First-principles data

harmonic transition-state theory on optB88-vdW//rev-vdW-DF2 predicts that MoO2Br2(a) → MoOBr2(a) + O(a) on the Mo(321) surface with a preadsorbed aluminum density of 5.4 atoms/nm² (in-plane cell area 1.11 nm²) (remark: the same calculation in rev-vdW-DF2 missed its lab check on clean surfaces' barriers; may be too fast, as any rise to the separated fragments isn't counted) has a base-10 logarithm of the reactive sticking coefficient at 300 °C of 0.0.